We ran r2SCANh on ScGa15N16 (P3m1) and found that its net moment is 0.00 μB per atom.
We ran r2SCAN+rVV10 on Y3Os8B6 (Fmmm) and found that its net moment is 0.00 μB per atom.
When PtCu26 (Fm-3m) is calculated with DFT (r2SCAN), the net moment is 0.00 μB per atom.
We ran r2SCAN+rVV10 on antiperovskite Ba3SnO (Pm-3m) and found that its net moment is 0.00 μB per atom.